ωB97M-V//r2SCAN+rVV10 run on a-SiO2 (4.1 OH/nm²), reaction pyrrole → NC4H4* + H* (by N-H scission, opening one of the surface's Si-O bonds), 1.45 nm² supercell (remark: r2SCAN+rVV10 missed its lab check on barriers; one patch of a glass that a learned potential made; the adsorbed and transition states count from slightly different forms of the surface; the slab has a lower form) finished: surface reaction barrier starting from the adsorbed state = 2.31 eV
rev-vdW-DF2//r2SCAN+rVV10 run on stepped H-covered Si(001)-(2×1) with SB steps of the rebonded type, reaction AsH3(g) + H* → AsH2* + H2(g) (exchange with a surface group; the two bonds swap partners) at a surface Si atom that is rebonded to a step, 4.73 nm² surface cell (remark: not checked against measurements; a lower path may exist) finished: barrier height referenced to the adsorbed state = 1.94 eV, ΔETS with reactants at infinite separation as reference = 1.70 eV, barrier for the back reaction of the adsorbed products = 2.18 eV, overall kinetic barrier for reaction and desorption (largest cumulative climb between any state and a later one) = 1.94 eV